| formula | symmetry | case | method | remark | result |
|---|---|---|---|---|---|
| MnZn | Pm-3m | - | PET-OMat-S (machine-learned potential) | not the ground state | shear modulus (Hill average) 30.20 GPa; Young's modulus (Hill average) 81.08 GPa; elastic constant C11 86.96 GPa; elastic constant C12 85.11 GPa; elastic constant C44 96.24 GPa; Poisson's ratio (Hill average) 0.342 |
| NdMn2B2 | Fddd | - | PBE | - | volume 13.5 Å³ per atom |
| Co4Hf4Ge7 | I4/mmm | -0.5% biaxial strain in the (001) plane | PBE | - | volume 15.0 Å³ per atom |
| Ni3Au3Sn2 | Pm | with the lattice vectors of Ni3Cu3Sn2 | LAK | - | density of states within about 0.2 eV of the Fermi level 0.447 states/eV per atom |